DFT results

Task: estimate the optB88-vdW on rev-vdW-DF2 geometries result for an ordered monolayer of the phosphonic acid C12H27O3P (R-PO(OH)2 → RPO3H* + ½ H2, R = dodecyl) on pristine Co(0001) (surface density 3.17 molecules per nm², 1 in each cell) (remark: not checked against measurements; uncertain by about 0.2 μB).
Answer: FM slab spin moment difference, coated minus uncoated 0.1 μB per molecule